Computed values

Task: estimate the DFT (LDA) result for w-boron nitride (P63mc).
Answer: mean electron mass 0.41 electron masses

Task: estimate the DFT-PBEsol result for ZrSiC2 (P3m1) (remark: doubtful).
Answer: mean electron mass 0.23 electron masses

Q: What does GLLB-SC give for wurtzite AlN (P63mc) (-2% biaxial strain in the (0001) plane)?
A: The mean electron mass is 0.33 electron masses.

Task: estimate the DFT-PBE result for rhombohedral BaTiO3 (R3m) (-1.5% uniaxial strain along [0001]).
Answer: mean electron mass 0.86 electron masses
Measurements on BaTiO3 (P4mm) find an electron mass of 6.5 m_e (n-type).

Task: estimate the DFT-PBEsol result for InScN2 (P-4m2).
Answer: mean electron mass 0.27 electron masses

Task: estimate the PBE+D3 result for Cd4TeS3 (Cm).
Answer: mean electron mass 0.10 electron masses

Q: What does DFT-PBE give for AlScN2 (P4/mmm) (+3.6% uniaxial strain along [110], other dimensions held)?
A: The mean electron mass is 0.27 electron masses.

Q: What does DFT-PBEsol give for TiSi2C3 (P3m1) (remark: doubtful)?
A: The mean electron mass is 0.83 electron masses.

Q: What does GLLB-SC give for InAl2N3 (I-4m2) (-4.5% biaxial strain in the (001) plane, other dimensions held)?
A: The mean electron mass is 0.29 electron masses.

Task: estimate the optB86b-vdW result for NaCl-type strontium sulfide (+1% uniaxial strain along [001]) (remark: doubtful).
Answer: mean electron mass 0.41 electron masses

Task: estimate the DFT-PBE result for α-quartz BeF2 (P3121).
Answer: mean electron mass 0.67 electron masses

Task: estimate the PBE+D3 result for zinc-blende InP (F-43m).
Answer: mean electron mass 0.05 electron masses
Experiment gives it an electron mass of 0.078 m_e (Γ valley).